DFT results

GFN1-xTB (tight binding) predicts that spinel LiTi₂O₄ ((001) biaxial strain, ε = +4.5%) has a computed VBM–CBM gap of 0.00 eV.
PBE0 gives Sc₃GaO₆ (R3, rhombohedral) (P = 5 GPa) a computed VBM–CBM gap of 6.81 eV.